Calculated properties

| compound | symmetry | system | theory | remark | result |
|---|---|---|---|---|---|
| GaBNAs | P-6m2 | +2% uniaxial strain along [11-20] | PET-OMAD-S+D3(BJ) (machine-learned potential) | - | energy relative to the unstrained cell 6.161 meV/atom; uniaxial stress, positive in tension 6.287 GPa |
| ferroelectric orthorhombic ZrO<sub>2</sub> | - | +3% uniaxial strain along [010], other dimensions held | PET-MAD-S 1.6 (machine-learned potential) | - | energy relative to the unstrained cell 12.52 meV/atom; uniaxial stress, positive in tension 11.54 GPa |
| Hg1 Se2 Te2 Zn3 | Pmm2, #25 | +0.5% biaxial strain in the (001) plane | r²SCAN | - | energy relative to the unstrained cell 0.229 meV/atom; mean in-plane stress, positive in tension 0.307 GPa |
| Mo3 Ta1 W2 | Pm, #6 | +1.5% uniaxial strain along [100] | PET-MAD-S 1.6 (machine-learned potential) | - | energy relative to the unstrained cell 2.686 meV/atom; uniaxial stress, positive in tension 3.468 GPa |
| Ca2 O6 Sc1 V1 | I4/m, #87 | +2% biaxial strain in the (001) plane, other dimensions held | PBE | - | energy relative to the unstrained cell 8.922 meV/atom; mean in-plane stress, positive in tension 6.013 GPa |
| Ag3 Cu5 O4 | Cm, #8 | +3% biaxial strain in the (001) plane, other dimensions held | PBEsol | doubtful | energy relative to the unstrained cell 14.60 meV/atom |
| Zr3HfO8 | P-4m2 | +1.5% biaxial strain in the (001) plane | PBE | - | energy relative to the unstrained cell 8.529 meV/atom; mean in-plane stress, positive in tension 7.820 GPa |
| zincochromite (ZnCr<sub>2</sub>O<sub>4</sub>) | - | -2.4% biaxial strain in the (001) plane | rigid-ion Morse (force field) | not the ground state | energy relative to the unstrained cell 9.923 meV/atom; mean in-plane stress, positive in tension -6.527 GPa |
| Mo1 Se4 W1 | P-6m2, #187 | +2.4% biaxial strain in the (0001) plane | PBE+D3(BJ) | - | energy relative to the unstrained cell 15.03 meV/atom; mean in-plane stress, positive in tension 4.982 GPa |
| Hf4ZrC4O | R3m | +0.8% uniaxial strain along [1-100] | MACE-MPA-0 (machine-learned potential) | - | energy relative to the unstrained cell 1.045 meV/atom; uniaxial stress, positive in tension 3.322 GPa |
| Cr1 N2 W1 | P-3m1, #164 | +1% uniaxial strain along [0001] | SevenNet-l3i5 (machine-learned potential) | - | energy relative to the unstrained cell 2.766 meV/atom; uniaxial stress, positive in tension 9.843 GPa |
| Al2AsSb | R3m | +1% biaxial strain in the (11-20) plane | r2SCAN+rVV10 | - | energy relative to the unstrained cell 2.140 meV/atom; mean in-plane stress, positive in tension 1.347 GPa |
| Mg3As2 | Pn-3m | +2.4% biaxial strain in the (001) plane, other dimensions held | SCAN | - | energy relative to the unstrained cell 10.30 meV/atom; mean in-plane stress, positive in tension 2.900 GPa |
| θ-Al<sub>2</sub>O<sub>3</sub> | C2/m, #12 | -3% biaxial strain in the (001) plane, other dimensions held | rigid-ion Morse (force field) | - | energy relative to the unstrained cell 23.62 meV/atom; mean in-plane stress, positive in tension -14.59 GPa |
| Al1 O4 Sc1 Zn1 | R3m, #160 | -3.6% biaxial strain in the (0001) plane | PBEsol | - | energy relative to the unstrained cell 30.25 meV/atom; mean in-plane stress, positive in tension -13.34 GPa |
| Mn1 O2 Zn1 | P3m1, #156 | +0.8% uniaxial strain along [1-100] | MACE-MPA-0 (machine-learned potential) | not the ground state | energy relative to the unstrained cell 0.226 meV/atom; uniaxial stress, positive in tension 0.683 GPa |
| BiSbSe3 | - | sheet, +1% biaxial strain in its plane | PBEsol | - | energy relative to the unstrained cell 1.359 meV/atom; mean in-plane stress, positive in tension 0.867 N/m |
| Ge1 O4 Sn1 | Cmmm, #65 | +3% uniaxial strain along [010], other dimensions held | SevenNet-l3i5 (machine-learned potential) | - | energy relative to the unstrained cell 11.18 meV/atom; uniaxial stress, positive in tension 10.11 GPa |
| CdI2-type SnSe<sub>2</sub> | - | +1.5% uniaxial strain along [1-100] | LDA | - | energy relative to the unstrained cell 1.632 meV/atom; uniaxial stress, positive in tension 1.400 GPa |
| Ge1 Si3 | Fmm2, #42 | -2% biaxial strain in the (100) plane | LDA | - | energy relative to the unstrained cell 9.311 meV/atom; mean in-plane stress, positive in tension -3.503 GPa |
| Al3 Co2 Fe1 Ni2 | I4mm, #107 | +0.8% uniaxial strain along [100] | MACE-MPA-0 (machine-learned potential) | - | energy relative to the unstrained cell 0.480 meV/atom; uniaxial stress, positive in tension 1.636 GPa |
| S1 Se3 Zr2 | Cm, #8 | -0.5% biaxial strain in the (100) plane | PBE+D3(BJ) | - | energy relative to the unstrained cell 0.670 meV/atom; mean in-plane stress, positive in tension -0.708 GPa |
| cubic BP | - | +2.4% biaxial strain in the (110) plane, other dimensions held | PBEsol | - | energy relative to the unstrained cell 17.69 meV/atom; mean in-plane stress, positive in tension 9.886 GPa |
| Ga1 Mg1 N4 Sc1 Sn1 | Pm, #6 | +3.6% biaxial strain in the (100) plane, other dimensions held | PBE | - | energy relative to the unstrained cell 32.42 meV/atom; mean in-plane stress, positive in tension 9.759 GPa |
| Co6 Ge5 Si1 Zr1 | P6mm, #183 | +3% biaxial strain in the (0001) plane | LAK | - | energy relative to the unstrained cell 22.09 meV/atom; mean in-plane stress, positive in tension 8.239 GPa |
| Ge1 Se2 Sn1 | - | free-standing 2D crystal, +3.2% uniaxial strain in its plane, at right angles to a shortest lattice vector, other dimensions held | PBEsol | - | energy relative to the unstrained cell 3.644 meV/atom; uniaxial stress, positive in tension 0.851 N/m |
| CsCuO2 | Cmcm | -0.75% biaxial strain in the (001) plane | PET-MAD-S 1.6 (machine-learned potential) | - | energy relative to the unstrained cell 0.624 meV/atom; mean in-plane stress, positive in tension -0.601 GPa |
| fluorite-type CoSi2 | Fm-3m | -4.5% biaxial strain in the (001) plane, other dimensions held | GFN1-xTB (tight binding) | - | energy relative to the unstrained cell 73.99 meV/atom; mean in-plane stress, positive in tension -22.08 GPa |
| NaNbO3 | R3c | +2.4% biaxial strain in the (0001) plane, other dimensions held | PBEsol | - | energy relative to the unstrained cell 10.33 meV/atom; mean in-plane stress, positive in tension 5.765 GPa |
| CaCo2O4 | Cmcm | -2.25% biaxial strain in the (001) plane | LDA | doubtful | energy relative to the unstrained cell 10.14 meV/atom |
| AuNiPdSn | P3m1 | -3% biaxial strain in the (11-20) plane, other dimensions held | PET-OMat-S (machine-learned potential) | - | energy relative to the unstrained cell 26.16 meV/atom; mean in-plane stress, positive in tension -8.231 GPa |
| Si4 Ti3 V1 | Pmmm, #47 | +3% biaxial strain in the (010) plane | PBE | - | energy relative to the unstrained cell 15.60 meV/atom; mean in-plane stress, positive in tension 4.832 GPa |